Computed values

amorphous oxide with a metal composition of In:Ga:Zn = 3:1:2, Zn atom (bonded to 4 O at 1.93 to 2.12 Å), pristine, quenched model 2 by r2SCAN (remark: such values missed their lab check; a learned potential made the glass; the sign means little, as η is near 1) -> ⁶⁷Zn NQCC (C_Q) 19.6 MHz, electric-field-gradient (EFG) asymmetry η 0.93
low-density amorphous InGaZnO₄ (5.53 g/cm³), Zn atom (bonded to 5 O at 1.93 to 2.45 Å), pristine, quenched model 5 by r2SCAN (remark: such values missed their lab check; a learned potential made the glass) -> ⁶⁷Zn NQCC (C_Q) -32.1 MHz, electric-field-gradient (EFG) asymmetry η 0.43
amorphous oxide with a metal composition of In:Ga:Zn = 1:3:6, Zn atom (bonded to 3 O and 1 H; to 4 O without the defect; 1.77 Å from the defect) at an O vacancy holding one H (charge -1; as H on metal; the missing O was bonded to 1 In, 1 Ga and 2 Zn; nearest metals Ga at 1.9 Å, Zn at 2.0 Å, Zn at 2.3 Å, In at 2.9 Å and Zn at 3.5 Å) by r2SCAN (remark: such values missed their lab check; a learned potential made the glass; it may ionize in a larger cell; metals trap two of the electrons, and in HSE06 such forms are almost never as stable as charge +1) -> ⁶⁷Zn NQCC (C_Q) -27.0 MHz, electric-field-gradient (EFG) asymmetry η 0.35
amorphous oxide with a metal composition of In:Ga:Zn = 1:1:2, Zn atom (bonded to 4 O; to 5 O without the defect; 3.67 Å from the defect) at interstitial H (charge -1; as a hydroxyl; nearest metals Zn at 2.4 Å, Ga at 2.6 Å, Ga at 2.7 Å, Zn at 3.0 Å and Ga at 3.0 Å) by r2SCAN (remark: such values missed their lab check; a learned potential made the glass; metals trap two of the electrons, and in HSE06 such forms are almost never as stable as charge +1) -> ⁶⁷Zn NQCC (C_Q) -29.4 MHz, electric-field-gradient (EFG) asymmetry η 0.60
amorphous ternary oxide containing gallium and zinc in a mole ratio of 1 to 5, Zn atom (bonded to 5 O at 2.03 to 2.09 Å), pristine, quenched model 2 by HSE06 on r2SCAN geometries (remark: such values missed their lab check; a learned potential made the glass; the sign means little, as η is near 1) -> ⁶⁷Zn NQCC (C_Q) 10.9 MHz
amorphous ternary oxide containing gallium and zinc in a mole ratio of 1 to 2, Zn atom (bonded to 4 O; 3.55 Å from the defect) at an O vacancy (charge 0; the missing O was bonded to 1 Ga and 2 Zn; nearest metals Ga at 1.5 Å, Zn at 1.6 Å, Zn at 2.0 Å, Ga at 3.1 Å and Zn at 3.6 Å) by r2SCAN (remark: such values missed their lab check; a learned potential made the glass) -> ⁶⁷Zn NQCC (C_Q) -13.7 MHz, electric-field-gradient (EFG) asymmetry η 0.61
amorphous In-Ga-Zn oxide (In:Ga:Zn = 2:1:1), Zn atom (bonded to 4 O; to 5 O without the defect; 2.10 Å from the defect) at an O vacancy (charge +2; the missing O was bonded to 1 In, 1 Ga and 1 Zn; nearest metals Ga at 2.1 Å, Zn at 2.1 Å, In at 2.3 Å, In at 3.7 Å and In at 3.8 Å) by r2SCAN (remark: such values missed their lab check; a learned potential made the glass; the sign means little, as η is near 1) -> ⁶⁷Zn NQCC (C_Q) -17.2 MHz, electric-field-gradient (EFG) asymmetry η 0.92
amorphous ternary oxide containing indium and zinc in a mole ratio of 1 to 3, Zn atom (bonded to 4 O at 1.91 to 2.06 Å) (the higher in coupling of 2 such), pristine, quenched model 4 by r2SCAN (remark: such values missed their lab check; a learned potential made the glass) -> ⁶⁷Zn NQCC (C_Q) 18.2 MHz, electric-field-gradient (EFG) asymmetry η 0.73
amorphous oxide with a metal composition of In:Ga:Zn = 5:1:3, Zn atom (bonded to 4 O; 3.39 Å from the defect) at interstitial H (charge -1; as a hydroxyl; nearest metals Zn at 2.4 Å, Zn at 2.4 Å, In at 2.7 Å, In at 2.7 Å and Ga at 2.7 Å) by r2SCAN (remark: such values missed their lab check; a learned potential made the glass; it may ionize in a larger cell; metals trap two of the electrons, and in HSE06 such forms are almost never as stable as charge +1) -> ⁶⁷Zn NQCC (C_Q) -17.9 MHz, electric-field-gradient (EFG) asymmetry η 0.48
amorphous ternary oxide containing indium and zinc in a mole ratio of 1 to 5, Zn atom (bonded to 4 O; 2.25 Å from the defect) at an O vacancy (charge +2; the missing O was bonded to 4 Zn; nearest metals Zn at 1.9 Å, Zn at 2.3 Å, Zn at 2.3 Å, Zn at 2.6 Å and Zn at 3.1 Å) by LAK on r2SCAN geometries (remark: such values missed their lab check; a learned potential made the glass) -> ⁶⁷Zn NQCC (C_Q) 30.0 MHz
amorphous oxide with a metal composition of In:Ga:Zn = 4:1:1, Zn atom (bonded to 4 O; to 5 O without the defect; 2.65 Å from the defect) at an O vacancy holding two H (charge +2; as one H on metal and a hydroxyl; the missing O was bonded to 2 In, 1 Ga and 1 Zn; nearest metals In at 1.6 Å, Ga at 2.4 Å, In at 2.5 Å, Zn at 2.8 Å and In at 3.7 Å) by LAK on r2SCAN geometries (remark: such values missed their lab check; a learned potential made the glass) -> ⁶⁷Zn NQCC (C_Q) 30.0 MHz
amorphous ternary oxide containing indium and zinc in a mole ratio of 1 to 1, Zn atom (bonded to 4 O; 3.72 Å from the defect) at interstitial H (charge -1; as a hydroxyl; nearest metals In at 2.6 Å, In at 2.7 Å, In at 2.7 Å, Zn at 2.9 Å and Zn at 3.1 Å) by LAK on r2SCAN geometries (remark: such values missed their lab check; a learned potential made the glass; metals trap two of the electrons, and in HSE06 such forms are almost never as stable as charge +1; includes a lasting rearrangement of the glass) -> ⁶⁷Zn NQCC (C_Q) 24.2 MHz
amorphous oxide with a metal composition of In:Ga:Zn = 1:3:2, Zn atom (neighbours O at 1.91, 2.01 and 2.05 Å; H at 1.64 Å; nearest metal Ga at 3.00 Å; 1.64 Å from the defect) at an O vacancy holding one H (charge -1; as H on metal; the missing O was bonded to 1 In, 1 Ga and 1 Zn; nearest metals Zn at 1.5 Å, Ga at 1.6 Å, In at 2.4 Å, Ga at 3.1 Å and Zn at 3.3 Å) by r2SCAN (remark: such values missed their lab check; a learned potential made the glass; the structure isn't a minimum in HSE06; metals trap two of the electrons, and in HSE06 such forms are almost never as stable as charge +1) -> ⁶⁷Zn NQCC (C_Q) -23.2 MHz, electric-field-gradient (EFG) asymmetry η 0.69
amorphous oxide with a metal composition of In:Ga:Zn = 3:1:1, Zn atom (bonded to 4 O at 1.88 to 2.11 Å), pristine, quenched model 2 by LAK on r2SCAN geometries (remark: such values missed their lab check; a learned potential made the glass) -> ⁶⁷Zn NQCC (C_Q) 25.6 MHz
amorphous oxide with a metal composition of In:Ga:Zn = 1:1:4, Zn atom (bonded to 5 O; 3.38 Å from the defect) at interstitial H (charge -1; as H on metal; nearest metals Zn at 1.7 Å, In at 1.8 Å, Zn at 2.6 Å, Ga at 3.2 Å and Zn at 3.2 Å) by LAK on r2SCAN geometries (remark: such values missed their lab check; a learned potential made the glass; usually not the lowest form at this charge) -> ⁶⁷Zn NQCC (C_Q) 16.3 MHz
amorphous oxide with a metal composition of In:Ga:Zn = 2:1:2, Zn atom (bonded to 4 O at 1.93 to 2.00 Å), pristine, quenched model 2 by r2SCAN with semicore states (remark: such values missed their lab check; a learned potential made the glass) -> ⁶⁷Zn NQCC (C_Q) -8.8 MHz
amorphous In-Ga-Zn oxide (In:Ga:Zn = 4:2:3), Zn atom (bonded to 4 O; 3.83 Å from the defect) at an O vacancy holding one H (charge -1; as H on metal; the missing O was bonded to 2 In and 2 Zn; nearest metals Zn at 1.8 Å, Zn at 1.9 Å, In at 2.1 Å, In at 2.5 Å and Zn at 3.6 Å) by LAK on r2SCAN geometries (remark: such values missed their lab check; a learned potential made the glass; it may ionize in a larger cell; metals trap two of the electrons, and in HSE06 such forms are almost never as stable as charge +1) -> ⁶⁷Zn NQCC (C_Q) 35.1 MHz
amorphous In-Ga-Zn oxide (In:Ga:Zn = 2:1:3), Zn atom (bonded to 5 O; to 4 O without the defect; 3.95 Å from the defect) at interstitial H (charge +1; as a hydroxyl; nearest metals Zn at 2.3 Å, Zn at 2.4 Å, Ga at 2.5 Å, In at 2.9 Å and In at 2.9 Å) by HSE06 on r2SCAN geometries (remark: such values missed their lab check; a learned potential made the glass) -> ⁶⁷Zn NQCC (C_Q) -9.9 MHz